At the DFT-HSE06 level, NbW7 in P4/mmm (+3.6% uniaxial strain along [110]) shows a volume of 16.3 Å³ per atom.